First-principles data

At the r²SCAN + spin-orbit coupling level, BiCdSe2I (C2/m) (remark: The undoped crystal's own electrons and holes change the coefficient by 10 μV/K or more up to 10¹⁸ per cm³ at 900 K, and the second set's often at heavier doping and lower temperature too. Those values hang on the gap, and on giving electrons and holes the same relaxation time. r2SCAN usually makes a gap too narrow. HSE06 gives these bands a gap of 1.58 eV) shows an undoped Seebeck coefficient at 600 K of -393 uV/K and an undoped Seebeck coefficient at 900 K of -238 uV/K.
At the HSE06 + spin-orbit coupling level, BaGaGeH (P3m1) shows an undoped Seebeck coefficient at 600 K of -288 uV/K and an undoped Seebeck coefficient at 900 K of -230 uV/K.
At the r²SCAN + spin-orbit coupling level, Sr3Rh8B6 (Fmmm) (remark: The undoped crystal's own electrons and holes change the coefficient by 10 μV/K or more up to 10²¹ per cm³ at 300 K, up to 10²¹ at 600 K and up to 10²¹ at 900 K, and the second set's often at heavier doping and lower temperature too. Those values, of which some even have their sign reversed, hang on the overlap, and on giving electrons and holes the same relaxation time. r2SCAN can close a real gap. HSE06 gives these bands no gap) shows an undoped a-axis Seebeck coefficient at room temperature of -1 uV/K, an undoped a-axis Seebeck coefficient at 600 K of -2 uV/K, an undoped a-axis Seebeck coefficient at 900 K of -2 uV/K, a Seebeck coefficient S_b of the undoped material at room temperature of 3 uV/K, a Seebeck coefficient S_b of the undoped material at 600 K of -1 uV/K and a Seebeck coefficient S_b of the undoped material at 900 K of -5 uV/K.
At the HSE06 + spin-orbit coupling level, AlGeTe (R-3m) shows an undoped a-axis Seebeck coefficient at 600 K of -882 uV/K, an undoped a-axis Seebeck coefficient at 900 K of -580 uV/K, an undoped c-axis Seebeck coefficient at 600 K of 603 uV/K and an undoped c-axis Seebeck coefficient at 900 K of 379 uV/K.